First-principles data

Q: What does DFT-PBEsol give for a sheet of TiCl3?
A: The work function φ is 5.13 eV.

Q: What does DFT-HSE06 give for the (100) face of tetragonal Au2Pd5Sb (I4/mmm, #139) (10.2 Å thick film)?
A: The near-Fermi-level density of states (DOS, window half-width ≈ 0.2 eV) is 0.322 states/eV per atom.

Q: What does r²SCAN+rVV10 give for an I substitutional on Br (IBr) (site 1 of 4) in orthorhombic MoBr3 (Pmmn, #59) (1-in-24 replacement)?
A: The calculated largest spacing between adjacent energy levels near the Fermi level is 1.859 eV and the calculated gap between the highest occupied and lowest unoccupied levels is 1.859 eV.

Task: estimate the DFT-PBEsol result for the (11-20) face of hexagonal Cd2Pr (P6/mmm, #191) (10.2 Å thick film).
Answer: specific surface energy 1.11 J m⁻²

Q: What does DFT-r2SCAN give for a Sb substitutional on Sn (SbSn) in cubic SnFe2Ta (Fm-3m, #225) (1-in-8 replacement) (remark: not the ground state)?
A: The unit-cell parameter a is 6.186 Å, the doped-site bond distance d_avg, averaged over the 8 nearest neighbours is 2.659 Å and the relative change in volume per atom is -0.400 %.

Task: estimate the DFT-r2SCAN result for a neutral La vacancy (VLa) (next to 1 Ag and 1 O) in tetragonal Ag2La4O (I4/mmm, #139) (supercell size: 35 atoms).
Answer: near-Fermi-level density of states (DOS, window half-width ≈ 0.4 eV) 0.857 states/eV per atom

Task: estimate the DFT-PBEsol result for the (001) face of orthorhombic In6Zr5Hf (Immm, #71) (6.6 Å thick film).
Answer: specific surface energy 1.43 J m⁻²

Task: estimate the DFT-PBEsol result for a Pd substitutional on Ag (PdAg) in orthorhombic GaNiAg2F8 (Cmmm, #65) (1-in-4 replacement).
Answer: near-Fermi-level density of states (DOS, window half-width ≈ 0.4 eV) 0.466 states/eV per atom, degree of spin polarisation around EF -12.82 %, total magnetic moment per cell 1.521 μB and largest single-site spin moment (m_max) 1.602 μB

Q: What does DFT-HSE06 give for an As substitutional on Sb (AsSb) (site 3 of 7) in triclinic Al3Ga2In2Sb7 (P1, #1) (1-in-14 replacement)?
A: The calculated largest spacing between adjacent energy levels near the Fermi level is 1.010 eV and the calculated gap between the highest occupied and lowest unoccupied levels is 1.010 eV.

Q: What does DFT-r2SCAN give for a neutral Al-on-Ni antisite (AlNi) in tetragonal Al5Ni2CoRu2 (P4/mmm, #123) (supercell size: 40 atoms)?
A: The near-Fermi-level density of states (DOS, window half-width ≈ 0.4 eV) is 0.407 states/eV per atom, the degree of spin polarisation around EF is 8.83 % and the largest single-site spin moment (m_max) is 0.817 μB.

Task: estimate the DFT-PBEsol result for a neutral Ga-on-P antisite (GaP) in tetragonal GaFe5P (P4/mmm, #123) (supercell size: 28 atoms).
Answer: near-Fermi-level density of states (DOS, window half-width ≈ 0.4 eV) 0.788 states/eV per atom, degree of spin polarisation around EF -55.00 %, total magnetic moment per cell 41.28 μB and largest single-site spin moment (m_max) 2.327 μB

Q: What does DFT-r2SCAN give for the (11-20) face of trigonal BiSn3Cu2Au2 (P3m1, #156) (8.6 Å thick film) (remark: doubtful)?
A: The near-Fermi-level density of states (DOS, window half-width ≈ 0.2 eV) is 0.390 states/eV per atom.

Q: What does r²SCAN+D4 give for a neutral Zn vacancy (VZn) in tetragonal GaZn2Ag9 (P4/mmm, #123) (supercell size: 24 atoms)?
A: The near-Fermi-level density of states (DOS, window half-width ≈ 0.4 eV) is 0.282 states/eV per atom.

Q: What does DFT-r2SCAN give for triclinic Sc8Te5S3Se2 (P1, #1)?
A: The S–neighbour distance averaged over the 4 closest atoms is 2.654 Å.

Q: What does optB86b-vdW give for the (100) face of tetragonal PbLi2GeSe4 (I-42m, #121) (6.8 Å thick film)?
A: The calculated minimum direct energy gap is 1.763 eV.

Q: What does TASK give for A-type Tb2O3?
A: The net spin moment is 2.40 μB per atom.